{"compound": "A-type lanthanum oxide", "system": "oxygen divacancy, net charge +1, spin state S = 1/2, lattice sites: O (6 × La, d_avg = 2.73 Å) and O (4 × La, d_avg = 2.39 Å), symmetry ~Cs", "method": "PBEsol on HSE06 geometries", "total lanthanum spin population [electrons]": 0.77, "total oxygen spin population [electrons]": 0.23}